Calculated properties

two-atom system of uncharged Rb and Lu in free space, lowest state found, head-on (180° c.m. scattering), c.m. energies
functional: scalar-relativistic ωB97M-V
remark: not checked against measurements
distance of closest approach r_0 at E = 1000 eV: 0.683 Å
distance of closest approach r_0 at E = 3000 eV: 0.505 Å

two-atom system of uncharged C and Pt in free space, lowest state found, head-on (180° c.m. scattering), c.m. energies
functional: scalar-relativistic CCSD(T)
remark: not checked against measurements
distance of closest approach r_0 at E = 300 eV: 0.651 Å
distance of closest approach r_0 at E = 1000 eV: 0.4482 Å
distance of closest approach r_0 at E = 3000 eV: 0.2987 Å

two-atom system of uncharged Al and Fe in free space, lowest state found, head-on (180° c.m. scattering), c.m. energies
functional: scalar-relativistic PBE0
remark: not checked against measurements
distance of closest approach r_0 at E = 1 eV: 1.778 Å
distance of closest approach r_0 at E = 3 eV: 1.625 Å
distance of closest approach r_0 at E = 10 eV: 1.388 Å
distance of closest approach r_0 at E = 30 eV: 1.138 Å
distance of closest approach r_0 at E = 100 eV: 0.883 Å
distance of closest approach r_0 at E = 300 eV: 0.658 Å

two-atom system of uncharged Pd and Bi in free space, lowest state found, head-on (180° c.m. scattering), c.m. energies
functional: scalar-relativistic r2SCAN
remark: not checked against measurements
distance of closest approach r_0 at E = 300 eV: 1.018 Å
distance of closest approach r_0 at E = 1000 eV: 0.763 Å
distance of closest approach r_0 at E = 3000 eV: 0.560 Å

two-atom system of uncharged As and Zr in free space, lowest state found, head-on (180° c.m. scattering), c.m. energies
functional: scalar-relativistic r2SCAN
remark: not checked against measurements; r2SCAN's free Zr atom has a configuration that isn't the lowest in CCSD(T)
distance of closest approach r_0 at E = 1 eV: 1.839 Å
distance of closest approach r_0 at E = 3 eV: 1.768 Å
distance of closest approach r_0 at E = 10 eV: 1.611 Å
distance of closest approach r_0 at E = 30 eV: 1.391 Å
distance of closest approach r_0 at E = 100 eV: 1.110 Å

two-atom system of uncharged Ru and Bi in free space, lowest state found, head-on (180° c.m. scattering), c.m. energies
functional: scalar-relativistic LDA
remark: not checked against measurements
distance of closest approach r_0 at E = 300 eV: 1.005 Å
distance of closest approach r_0 at E = 1000 eV: 0.753 Å
distance of closest approach r_0 at E = 3000 eV: 0.553 Å

two-atom system of uncharged Ge and Re in free space, lowest state found, head-on (180° c.m. scattering), c.m. energies
functional: scalar-relativistic PBE0
remark: not checked against measurements; lacks spin-orbit coupling, which matters here
distance of closest approach r_0 at E = 1 eV: 1.817 Å
distance of closest approach r_0 at E = 3 eV: 1.745 Å
distance of closest approach r_0 at E = 10 eV: 1.598 Å
distance of closest approach r_0 at E = 30 eV: 1.394 Å
distance of closest approach r_0 at E = 100 eV: 1.128 Å

two-atom system of uncharged Si and Br in free space, lowest state found, head-on (180° c.m. scattering), c.m. energies
functional: scalar-relativistic MP2
remark: not checked against measurements
distance of closest approach r_0 at E = 1 eV: 1.685 Å
distance of closest approach r_0 at E = 3 eV: 1.621 Å
distance of closest approach r_0 at E = 10 eV: 1.476 Å
distance of closest approach r_0 at E = 30 eV: 1.272 Å
distance of closest approach r_0 at E = 100 eV: 0.982 Å
distance of closest approach r_0 at E = 300 eV: 0.722 Å

an isolated pair of neutral S and Ni atoms, lowest electronic state found, head-on collision, by centre-of-mass energy
functional: scalar-relativistic CCSD(T)
remark: not checked against measurements
distance of closest approach r_0 at E = 3000 eV: 0.3186 Å

two-atom system of uncharged Sc and Zn in free space, lowest state found, head-on (180° c.m. scattering), c.m. energies
functional: scalar-relativistic PBE0
remark: not checked against measurements
distance of closest approach r_0 at E = 1000 eV: 0.518 Å
distance of closest approach r_0 at E = 3000 eV: 0.3535 Å

an isolated pair of neutral P and Sn atoms, lowest electronic state found, head-on collision, by centre-of-mass energy
functional: scalar-relativistic r2SCAN
remark: not checked against measurements
distance of closest approach r_0 at E = 1000 eV: 0.561 Å
distance of closest approach r_0 at E = 3000 eV: 0.3791 Å

two-atom system of uncharged Mn and Pt in free space, lowest state found, head-on (180° c.m. scattering), c.m. energies
functional: scalar-relativistic MP2
remark: not checked against measurements; lacks spin-orbit coupling, which matters here; far from CCSD(T), as second order isn't enough
distance of closest approach r_0 at E = 30 eV: 1.313 Å